First-principles data

Within PBEsol, the 8-formula-unit BaTiO3 perovskite supercell with 6 La substituted for Ba and 6 Al for Ti (one quasi-random cell, stress-free, space group Ama2, pseudocubic axes a ≤ b ≤ c) (remark: not checked against measurements; includes local shifts around the defects) is found to have an average polar shift of Ti in the a direction of 0.000 Å, a b component of the average Ti polar displacement of 0.006 Å, an average polar shift of Ti in the c direction of 0.006 Å and a point-charge polarization with formal ionic charges of 0.6 μC cm⁻².
Within r2SCAN+rVV10, perovskite BaTiO3 with 2 Nd for Ba and 1 Ba vacancy in 8 formula units (lowest arrangement found, stress-free, space group P4mm, pseudocubic axes a ≤ b ≤ c) (remark: not checked against measurements; includes local shifts around the defects) is found to have an average polar shift of Ti in the a direction of 0.000 Å, a b component of the average Ti polar displacement of 0.000 Å and an average polar shift of Ti in the c direction of 0.143 Å.